HoPdZn in P-62m by linear response in r²SCAN => electron-phonon coupling constant λ 0.67
titanium niobium carbide (Ti₂Nb₂C₃) in R3̄m, No. 166, spin-orbit: if heavy by linear response in r²SCAN => electron-phonon coupling constant λ 0.27
intermetallic Pd₂CuBe in P4/mmm, No. 123 by linear response in r²SCAN => electron-phonon coupling constant λ 0.15
intermetallic V₈Ru in I4/mmm, No. 139 by linear response in r²SCAN => electron-phonon coupling constant λ 0.91
Sr3Ga3Al in Imm2, spin-orbit: if heavy by linear response in r²SCAN => electron-phonon coupling constant λ 0.51
Ba3Al2Ge3 in P-62m, spin-orbit: if heavy by linear response in r²SCAN => electron-phonon coupling constant λ 0.371
niobium nitride (Nb₂N) in P3̄m1, No. 164 by linear response in r²SCAN => electron-phonon coupling constant λ 0.56
Ti2Al3 in P4/m by linear response in r²SCAN => electron-phonon coupling constant λ 0.28
barium silver germanide (BaAgGe) in P6₃/mmc, No. 194, spin-orbit: if heavy by linear response in r²SCAN => electron-phonon coupling constant λ 0.512
holmium ruthenium silicide (HoRu₂Si₂) in I4/mmm, No. 139 by linear response in r²SCAN => electron-phonon coupling constant λ 0.30
indium sulfide (In₃S₂) in R3̄m, No. 166, spin-orbit: if heavy by linear response in r²SCAN => electron-phonon coupling constant λ 0.559
scandium silicide (Sc₅Si₆) in Cmmm, No. 65 by linear response in r²SCAN => electron-phonon coupling constant λ 0.24
Nb4AlC2 in Cmcm by linear response in r²SCAN => electron-phonon coupling constant λ 0.45
yttrium mercury telluride (Y₃HgTe₂) in Immm, No. 71 by linear response in r²SCAN => electron-phonon coupling constant λ 0.25
calcium palladium germanide (Ca₃Pd₄Ge₄) in Immm, No. 71, spin-orbit: if heavy by linear response in r²SCAN => electron-phonon coupling constant λ 0.37
yttrium carbide (Y₃C₂) in P3̄m1, No. 164 by linear response in r²SCAN => electron-phonon coupling constant λ 0.17
yttrium zirconium nitride (Y₂ZrN₃) in Immm, No. 71 by linear response in r²SCAN => electron-phonon coupling constant λ 0.42
intermetallic Y₃Ir₃Zn in Cmcm, No. 63 by linear response in PBEsol => electron-phonon coupling constant λ 0.44
Br₂Cu₃Se in Imm2, No. 44 by linear response in r²SCAN => electron-phonon coupling constant λ 0.28
zinc scandium sulfide (ZnSc₆S₄) in Cmcm, No. 63 by linear response in r²SCAN => electron-phonon coupling constant λ 0.41
TiNbB2 in Amm2 by linear response in r²SCAN => electron-phonon coupling constant λ 0.32
Ba2AuIn5 in Cmcm by linear response in r²SCAN => electron-phonon coupling constant λ 0.43
Sc3Mg2Pd3 in P63/mcm by linear response in PBEsol => electron-phonon coupling constant λ 0.55
CO₂Sc₃ in Immm, No. 71 by linear response in r²SCAN => electron-phonon coupling constant λ 0.289